{"formula": "a free-standing (011) film of 8 cation layers cut from monoclinic (P21/c) HfO2", "case": "with 3 × (O replaced by 2 F) on each face per 37 Å² cell", "xc": "one-shot HSE06 on r2SCAN+rVV10 orbitals and geometries", "remark": "not checked against measurements", "surface energy (mean of both faces, relative to the crystal and free HF and H2O at 0 K) [J/m²]": -0.6, "energy relative to the bulk monoclinic (P21/c) phase and free HF and H2O at 0 K [meV per cation]": -187.7, "energy change from the bare film (per O replaced by 2 F, taking up HF and giving off H2O, negative if favorable) [eV]": -1.752, "change in ionisation energy from the bare film (from the bulk band edge, mean of both faces) [eV]": 3.39}
{"formula": "amorphous SiO2 with 4.1 OH per nm²", "case": "Cl atom (in Cl2Si; bonded to Si; one of 2 alike) of the adsorbed product of the step O-H* + O-SiCl3* → (O)2SiCl2* + HCl (earlier: SiCl4 binds at O-H and loses Cl as HCl), coverage 0.69 per nm²", "xc": "r2SCAN+rVV10", "remark": "one small patch, and a learned potential made the glass; the surface is metastable, as it has a lower form; the product may have lower forms", "bond length Cl-Si [Å]": 2.02, "height above the adsorbate-free surface's top heavy atom [Å]": 2.1}
{"formula": "beta-N4Si3", "sg": "P6_3/m", "case": "Si-vacancy pair (SiN–VN), first N site 3-coordinate by Si, mean 1.73 Å, second N site 3-coordinate by Si, mean 1.74 Å, spin-only moments 1 μB (charge +3) and 0 μB (charge +2)", "xc": "DD-r2SCAN", "remark": "the pair isn't bound at some charges", "mass-weighted displacement ΔQ between the charge states (+3/+2) [amu^½ Å]": 1.32, "largest displacement of an atom between the charge states (+3/+2) [Å]": 0.15}
{"formula": "rearranged OH-terminated amorphous InGaZnO4 with 1.7 OH/nm² replaced by F", "case": "removal of one surface atom as ZnF2(g), 1.16 nm² supercell", "xc": "RPBE//r2SCAN+rVV10", "remark": "not checked against measurements; an upper bound; one patch of a glass that a learned potential made", "removal energy (at the easiest site found, with any ligands taken from the surface) [eV]": 3.37}
{"formula": "Si(111), with one Cl on each top Si atom", "case": "etch step (*Si)3SiCl + MeOH(g) → (*Si)3Si(OCH3) + HCl(g) (MeOH replacing Cl), 1.15 nm² cell", "xc": "transition-state theory on RPBE//r2SCAN+rVV10", "remark": "r2SCAN+rVV10 missed its lab check on barriers", "log10 of the rate of crossing the barrier in s⁻¹ (from the gas at 1 Torr, per free site, 25 °C)": -44.2, "log10 of the rate of crossing the barrier in s⁻¹ (from the gas at 1 Torr, per free site, 250 °C)": -24.9, "log10 of the rate of crossing the barrier in s⁻¹ (from the gas at 1 Torr, per free site, 600 °C)": -14.6}
{"formula": "gas-phase reaction WCl5 + Si(NH2)3 → WCl4 + SiCl(NH2)3", "case": "second reactant: a molecular model of a K centre, which is a threefold Si with an unpaired electron; surface modeled: silicon nitride", "xc": "PW6B95-D3(BJ)//ωB97X-D3(BJ)", "remark": "not checked against measurements; the pair has a much lower bound form, so the molecule may stay on the site instead; strong spin-orbit coupling is left out", "reaction enthalpy at 298 K [kJ/mol]": -234.2}
{"formula": "SiClCH3* → CH3* + SiCl* over the Si-terminated (011) facet of RhSi (MnP-type structure, b < a < c)", "xc": "RPBE//rev-vdW-DF2", "activation barrier from the adsorbed reactant [eV]": 0.93}
{"formula": "the reaction Al(C2H5)2(EtCp)* → Al(C2H5)(EtCp)* + C2H5* on Al/Ir-terminated IrAl(110)", "xc": "harmonic transition-state theory on rev-vdW-DF2", "remark": "this method missed its lab check on barriers", "log10 of the forward rate constant in s⁻¹ (200 °C)": 8.4, "log10 of the forward rate constant in s⁻¹ (300 °C)": 9.3, "log10 of the forward rate constant in s⁻¹ (400 °C)": 10.0, "log10 of the backward rate constant in s⁻¹ (300 °C, per site at unit coverages)": 6.3, "log10 of the reaction probability per collision from the gas (300 °C)": 0.0}
{"formula": "aqueous conversion of [Ga(NH2OH)(OH)(H2O)4]²⁺ (octahedral, singlet, ligand bound by 1 O on N, protonated at amine N) to [Ga(NH2OH)(OH)(H2O)3]²⁺ (trigonal bipyramidal, singlet, ligand bound by 1 O on N, protonated at amine N)", "case": "balanced by liquid water; ligand, in any protonation state: hydroxylamine", "xc": "LC-ωPBE-D3(BJ)/SMD//B3LYP-D4 with no outer waters", "remark": "not checked against measurements", "standard Gibbs energy change at 25 °C [kJ/mol]": 19.0}
{"formula": "dissociation of adsorbed CH3C(CH3)CH3 into adsorbed CH3C(CH2)CH3 and H on Ru(0001)", "xc": "rev-vdW-DF2", "remark": "not checked against measurements", "reaction energy (each species adsorbed separately) [eV]": -0.81}
{"formula": "a free-standing (110) film of 8 cation layers cut from polar orthorhombic (Pca21) Hf0.5Zr0.5O2", "case": "polar axis c, Hf and Zr in alternate planes, with 1 HCl taken up on each face per 37 Å² cell", "xc": "r2SCAN+rVV10", "remark": "not checked against measurements", "surface stress along the cell's 5.06 Å edge (positive if tensile) [N/m]": -1.53, "surface stress perpendicular to the cell's 5.06 Å edge (positive if tensile) [N/m]": 0.65, "magnitude of the shear surface stress along the cell's 5.06 Å edge [N/m]": 0.01}
{"formula": "gas-phase reaction IrO3 → IrO2 + O", "xc": "rev-vdW-DF2//PBE0-D3(BJ)", "remark": "not checked against measurements", "reaction enthalpy at 298 K [kJ/mol]": 498.8}
{"formula": "gaseous Ru(CO)3(PF3)", "case": "name: tricarbonyl(trifluorophosphine)ruthenium", "xc": "ωB97M-V without VV10//ωB97X-D3(BJ)", "remark": "not checked against measurements", "mean static electronic polarizability [Å³]": 16.2}
{"formula": "rutile TiO2 with 2 Ti replaced by Ga and 2 by Ta in a supercell of 8 formula units", "case": "lowest-energy arrangement identified, zero stress, space group Cm (No. 8), axes of the ideal rutile cell with a ≤ b", "xc": "PBEsol on r2SCAN+rVV10 geometries", "remark": "not checked against measurements", "mean Born effective charge of Ta along a [e]": 7.23, "mean Born effective charge of Ta along b [e]": 7.23, "mean Born effective charge of Ta along c [e]": 7.90, "mean Born effective charge of Ti along a [e]": 5.58, "mean Born effective charge of Ti along b [e]": 5.58, "mean Born effective charge of Ti along c [e]": 6.73}
{"formula": "surface step MoO2(CH3)Cl* + H* → MoO2Cl* + CH4* on the (110) face of molybdenum", "xc": "rev-vdW-DF2", "remark": "the saddle is only one stage's, and another may be higher; DFT didn't follow the whole path", "Mo-C distance in the transition state (breaking bond) [Å]": 2.25, "C-H distance in the transition state (forming bond) [Å]": 1.54, "magnitude of the transition state's imaginary frequency (rigid slab) [cm-1]": 877, "net Bader charge on the adsorbate in the transition state [e]": -1.99, "zero-point correction to the forward barrier [eV]": 0.00}
{"formula": "pristine W(110)", "case": "reaction HfCp(NMe2)3 → C11H22HfN3* + H* (by C-H scission; HfCp(NMe2)3 = (cyclopentadienyl)tris(dimethylamido)hafnium) at a full inhibitor layer of butanoic acid (bound by nPrCOOH → C4H7O* + O* + ½ H2; 4.0 per nm²), 1.48 nm² supercell, gas pressure 10 Pa", "xc": "transition-state theory on rev-vdW-DF2//r2SCAN+rVV10", "remark": "not checked against measurements; a product has no bond to the surface, and might desorb; with estimated vibrations", "log10 of the reverse rate constant in s⁻¹ (250 °C)": 8.7}
{"formula": "a-GaZnO (Ga:Zn = 5:1)", "case": "Ga atom (bonded to 5 O; 3.29 Å from the defect) at an O vacancy holding one H (charge +1; as H on metal; the missing O was bonded to 2 Ga and 2 Zn; nearest metals Ga at 1.9 Å, Zn at 2.0 Å, Zn at 2.3 Å, Ga at 2.4 Å and Ga at 3.2 Å)", "xc": "r²SCAN", "remark": "not checked against measurements; a learned potential made the glass; without the cell's charged background, about 0.2 eV higher per unit of positive charge; with the core hole its sign may differ", "initial-state Ga 1s binding-energy shift (relative to its element's mean in the defect-free film) [eV]": 0.14, "initial-state Ga 1s binding-energy shift (relative to the same atom without the defect) [eV]": 0.05}
{"formula": "Mn + Ni system (two neutral atoms in free space)", "case": "lowest-energy electronic solution found, head-on encounter, energy as ECM", "xc": "scalar-relativistic CCSD(T)", "remark": "not checked against measurements; less sure, as one determinant describes the pair poorly", "distance of closest approach (at 1 eV) [Å]": 1.775, "distance of closest approach (at 3 eV) [Å]": 1.600, "distance of closest approach (at 10 eV) [Å]": 1.387, "distance of closest approach (at 1000 eV) [Å]": 0.518}
{"formula": "monoclinic ZrO2", "sg": "P21/c", "case": "interstitial Pd", "xc": "r2SCAN with HSE06 band edges", "remark": "a lower state may be missing; less sure for a partly filled d or f shell; the host's gap may be too narrow", "transition level above valence band (+2/0) [eV]": 3.01, "transition level below conduction band (+2/0) [eV]": 2.20}
{"formula": "α-Al2O3", "sg": "R-3c", "case": "Mg-vacancy pair (MgAl–VO), charge 0, spin 1/2, about C1 symmetry, nucleus: Al with 5 O at 1.79 to 1.98 Å, 3.72 Å from the atom with the most spin", "xc": "DD-PBE0 on HSE06 geometries", "remark": "the isotropic part lacks core polarization", "isotropic ²⁷Al hyperfine coupling a [MHz]": 32.5, "axial ²⁷Al hyperfine coupling b (A∥ = a + 2b) [MHz]": 5.87}
{"formula": "Rh", "sg": "Fm-3m", "case": "randomly placed Al atoms on Rh sites, 12.0 for every 100 atomic sites of the perfect crystal", "xc": "PBEsol", "root-mean-square displacement of the atoms from their lattice sites [Å]": 0.04, "largest principal strain against the perfect crystal at equal volume (in any cell, uncertain by up to 2 points) [%]": 0.3}